formula	system	functional	result
gaseous WF6(PMe3)	name: hexafluoro(trimethylphosphine)tungsten	ωB97X-D3(BJ)	ZPE 3.572 eV
gaseous InCl3(AsH3)	name: (arsine)trichloroindium	ωB97X-D3(BJ)	ZPE 0.768 eV; lowest harmonic frequency 36 cm^-1; maximum harmonic vibrational wavenumber 2368 cm^-1